Simulation summary

## As4Se3S3, 2D slab
DFT-HSE06 results
remark: doubtful
valence band maximum below the vacuum level: 6.40 eV